Computed values

According to HSE06 on r2SCAN geometries, an O atom (bonded to 3 Ga; 3.63 Å from the defect) at an O vacancy holding one H (charge +1; as H on metal; the missing O was bonded to 3 Ga; nearest metals Ga at 1.8 Å, Ga at 2.1 Å, Ga at 2.9 Å, Ga at 3.1 Å and Ga at 3.7 Å) in amorphous GaZnO_x (Ga/Zn = 5/1) (remark: such values missed their lab check; a learned potential made the glass; includes a lasting rearrangement of the glass) has a C_Q (e²qQ/h) of ¹⁷O of 5.10 MHz.
According to LAK on r2SCAN geometries, an O atom (bonded to 2 In and 1 Ga; 2.92 Å from the defect) at an O vacancy (charge 0; the missing O was bonded to 2 In and 2 Ga; nearest metals Ga at 1.6 Å, Ga at 1.7 Å, In at 2.6 Å, In at 2.8 Å and Ga at 3.4 Å) in amorphous InGaO_x (In/Ga = 2/1) (remark: such values missed their lab check; a learned potential made the glass; includes a lasting rearrangement of the glass) has a C_Q (e²qQ/h) of ¹⁷O of 4.72 MHz.
According to HSE06 on r2SCAN geometries, an O atom (bonded to 3 In; 3.64 Å from the defect) at an O vacancy holding one H (charge +1; as H on metal; the missing O was bonded to 3 In; nearest metals In at 2.0 Å, In at 2.3 Å, In at 3.4 Å, In at 3.6 Å and In at 3.8 Å) in amorphous InZnO_x (In/Zn = 2/1) (remark: such values missed their lab check; a learned potential made the glass) has a C_Q (e²qQ/h) of ¹⁷O of 5.35 MHz.
According to HSE06 on r2SCAN geometries, an O atom (bonded to 1 In, 1 Ga and 1 Zn; 2.89 Å from the defect) at an O vacancy holding one H (charge -1; as H on metal; the missing O was bonded to 1 In, 2 Ga and 1 Zn; nearest metals Ga at 1.8 Å, Ga at 2.2 Å, In at 2.5 Å, Ga at 3.0 Å and Zn at 3.2 Å) in a-InGaZnO (In:Ga:Zn = 3:2:1) (remark: such values missed their lab check; a learned potential made the glass; it may ionize in a larger cell; metals trap two of the electrons, and in HSE06 such forms are almost never as stable as charge +1; includes a lasting rearrangement of the glass) has a C_Q (e²qQ/h) of ¹⁷O of 5.15 MHz.
At the HSE06 on r2SCAN geometries level, an O atom (bonded to 2 In and 1 Zn; 2.98 Å from the defect) at two interstitial H from a split H2 (charge 0; as one H on metal and a hydroxyl; the metals nearest to either H are Zn at 1.7 Å, In at 2.1 Å, Zn at 2.5 Å, Zn at 2.5 Å and In at 2.7 Å) in amorphous InGaZnO4 (cooled at 270 K/ps) (remark: such values missed their lab check; a learned potential made the glass) shows a C_Q (e²qQ/h) of ¹⁷O of 4.21 MHz.
According to r2SCAN meta-GGA, an O atom (bonded to 1 In and 2 Ga; 2.26 Å from the defect) at interstitial H (charge -1; as a hydroxyl; nearest metals Ga at 2.6 Å, Ga at 2.7 Å, Ga at 2.8 Å, Ga at 2.9 Å and Ga at 3.0 Å) in amorphous In-Ga oxide (In:Ga = 1:5) (remark: such values missed their lab check; a learned potential made the glass; metals trap two of the electrons, and in HSE06 such forms are almost never as stable as charge +1; includes a lasting rearrangement of the glass) has a C_Q (e²qQ/h) of ¹⁷O of 4.85 MHz and an EFG asymmetry parameter η of 0.10.
At the HSE06 on r2SCAN geometries level, an O atom (bonded to 1 In and 2 Ga at 1.91 to 2.15 Å) in amorphous InGaO_x (In/Ga = 1/2) (pristine, quenched model 5) (remark: such values missed their lab check; a learned potential made the glass) shows a C_Q (e²qQ/h) of ¹⁷O of 3.49 MHz.
According to HSE06 on r2SCAN geometries, an O atom (bonded to 3 In; 3.71 Å from the defect) at interstitial H (charge -1; as a hydroxyl; nearest metals Zn at 2.4 Å, Zn at 2.7 Å, In at 2.7 Å, In at 2.9 Å and In at 2.9 Å) in a-InGaZnO (In:Ga:Zn = 3:1:1) (remark: such values missed their lab check; a learned potential made the glass; metals trap two of the electrons, and in HSE06 such forms are almost never as stable as charge +1; includes a lasting rearrangement of the glass) has a C_Q (e²qQ/h) of ¹⁷O of 6.52 MHz.
According to r2SCAN meta-GGA, an O atom (bonded to 1 In, 1 Ga and 2 Zn; 3.93 Å from the defect) at interstitial H (charge -1; as a hydroxyl; nearest metals Zn at 2.5 Å, Zn at 2.6 Å, In at 2.7 Å, In at 2.8 Å and In at 3.1 Å) in a-InGaZnO (In:Ga:Zn = 1:3:6) (remark: such values missed their lab check; a learned potential made the glass; metals trap two of the electrons, and in HSE06 such forms are almost never as stable as charge +1) has a C_Q (e²qQ/h) of ¹⁷O of 2.46 MHz and an EFG asymmetry parameter η of 0.81.
At the LAK on r2SCAN geometries level, an O atom (neighbours Ga at 1.81 Å (which has 4 O), Ga at 1.82 Å (4 O), Zn at 2.10 Å (4 O); 2.58 Å from the defect) at interstitial H (charge -1; as H on metal; nearest metals Zn at 1.7 Å, Zn at 1.7 Å, Ga at 3.1 Å, Ga at 3.2 Å and Ga at 3.4 Å) in amorphous GaZnO_x (Ga/Zn = 1/1) (remark: such values missed their lab check; a learned potential made the glass; usually not the lowest form at this charge) shows a C_Q (e²qQ/h) of ¹⁷O of 5.29 MHz and an EFG asymmetry parameter η of 0.21.
At the r2SCAN meta-GGA level, an O atom (bonded to 2 In and 2 Zn; 3.06 Å from the defect) at interstitial H (charge +1; as a hydroxyl; nearest metals Zn at 2.3 Å, Zn at 2.4 Å, In at 2.5 Å, In at 2.7 Å and Zn at 2.9 Å) in amorphous In-Zn oxide (In:Zn = 1:5) (remark: such values missed their lab check; a learned potential made the glass) shows a C_Q (e²qQ/h) of ¹⁷O of 3.97 MHz and an EFG asymmetry parameter η of 0.45.
At the LAK on r2SCAN geometries level, an O atom (neighbours Zn at 2.06 Å (which has 4 O), Zn at 2.08 Å (4 O), In at 2.13 Å (4 O), In at 2.17 Å (5 O); 2.64 Å from the defect) at an O vacancy holding one H (charge +1; as H on metal; the missing O was bonded to 1 In and 3 Zn; nearest metals Zn at 1.7 Å, Zn at 2.2 Å, In at 2.2 Å, Zn at 2.5 Å and Zn at 3.2 Å) in amorphous In-Zn oxide (In:Zn = 1:3) (remark: such values missed their lab check; a learned potential made the glass) shows a C_Q (e²qQ/h) of ¹⁷O of 2.22 MHz and an EFG asymmetry parameter η of 0.45.
According to HSE06 on r2SCAN geometries, an O atom (bonded to 2 Ga and 1 Zn at 1.83 to 1.98 Å) in a-InGaZnO (In:Ga:Zn = 1:4:1) (pristine, quenched model 8) (remark: such values missed their lab check; a learned potential made the glass) has a C_Q (e²qQ/h) of ¹⁷O of 5.44 MHz.
At the r2SCAN meta-GGA level, an O atom (bonded to 3 In and 1 Zn at 2.07 to 2.20 Å) in amorphous In-Zn oxide (In:Zn = 1:1) (defect-free, quenched sample 5) (remark: such values missed their lab check; a learned potential made the glass) shows a C_Q (e²qQ/h) of ¹⁷O of -2.34 MHz and an EFG asymmetry parameter η of 0.29.
According to LAK on r2SCAN geometries, an O atom (bonded to 4 Zn; 2.97 Å from the defect) at interstitial H (charge +1; as a hydroxyl; nearest metals Zn at 2.5 Å, In at 2.6 Å, Zn at 2.6 Å, Zn at 2.6 Å and In at 3.0 Å) in amorphous InZnO_x (In/Zn = 1/2) (remark: such values missed their lab check; a learned potential made the glass; includes a lasting rearrangement of the glass) has a C_Q (e²qQ/h) of ¹⁷O of 1.19 MHz.
At the HSE06 on r2SCAN geometries level, an O atom (bonded to 1 In, 1 Ga and 1 Zn at 1.80 to 2.25 Å) in a-InGaZnO (In:Ga:Zn = 1:1:2) (pristine, quenched model 7) (remark: such values missed their lab check; a learned potential made the glass) shows a C_Q (e²qQ/h) of ¹⁷O of 5.11 MHz.